Computed values

Formula, Space group, System, Method, Remark, Result
CuAu2Ca2 (100) surface, Immm, 8.4 Å thick film, GGA-PBEsol, -, γ_surf 0.99 J m⁻²
BiZr8, I4/mmm, "neutral Bi interstitial (Bi_i), supercell of 27 atoms, under zirconium-rich conditions", HSE, doubtful: it includes the strain energy of another functional's geometry, E_form 4.30 eV